{"compound": "clean Cu₂O(111)", "system": "C atom (in C2F3O2; bonded to 2 O and C) of reacted CF3COOH (split into C2F3O2 (on Cu) and H (on O)), coverage 0.81 per nm²", "method": "r2SCAN+rVV10", "remark": "another termination may be more stable; the surface is metastable, as it has a lower form; includes a rearrangement of the slab; other products may be lower", "shortest C–O bond length [Å]": 1.24, "longest C–O bond [Å]": 1.26, "bond distance R(C–C) [Å]": 1.55, "perpendicular height above the outermost heavy atom of the adsorbate-free substrate [Å]": 2.1}